crystal & space group & method & energy of formation [eV/atom] & expt. \\
\hline
KMn$_4$AsTe$_3$ & Cmcm, orthorhombic & r²SCAN+rVV10 & -0.65 & - \\
KScOCl$_2$ & P4/mmm, tetragonal & DFT-r2SCAN & -2.61 & - \\
ScSn$_2$NbO$_6$ & R3, rhombohedral & r²SCAN+rVV10 & -2.54 & - \\
Li$_4$CuAlSe$_4$ & P2$_1$/m, monoclinic & r²SCAN+rVV10 & -1.14 & - \\
lead tetrafluoride & C2/c, monoclinic & DFT-PBE & -1.80 & PbF4 (I4/mmm): formation enthalpy -930 kJ/mol (298 K) \\
NaSiAsO$_5$ & C2/c, monoclinic & DFT-r2SCAN & -2.10 & - \\
Cu$_5$Co$_2$O$_7$ & C2/m, monoclinic & r²SCAN+U & -0.91 & - \\
NaLuPb & P63/mmc & DFT-r2SCAN & -0.29 & - \\
CuMn$_2$Te$_4$ & Fd$\bar{3}$m, cubic & DFT-r2SCAN & -0.38 & - \\
LuZnIn & P6$_3$mc, hexagonal & DFT-r2SCAN & -0.50 & - \\
TcO(SO$_4$)·H$_2$O & C2, monoclinic & DFT-r2SCAN & -1.34 & - \\
ThPt$_3$B & P4mm, tetragonal & DFT-r2SCAN & -1.00 & - \\